Calculated properties

Crystal, Case, Functional, Remark, Result
carbon-depositing step CH2C* → CH2* + C* on the (100) face of rhodium, -, r2SCAN+rVV10//rev-vdW-DF2, the same calculation in rev-vdW-DF2 missed its lab check; further bonds break past the saddle, activation barrier from the adsorbed reactant 1.11 eV
Mo(CH2CHCH2)4* → Mo(CH2CHCH2)3(CH2CHCH)* + H* on Mo(110) precovered with 11.4 O/nm², 1.75 nm² cell, rev-vdW-DF2, "this method missed its lab check on clean surfaces' barriers; the layer has a lower arrangement that the search missed; the layer rearranges into a higher form than its reference, and a lower one may exist; a lower path may have been missed", activation barrier from the adsorbed reactant 1.45 eV; energy of the transition state relative to the gas-phase reactant 0.40 eV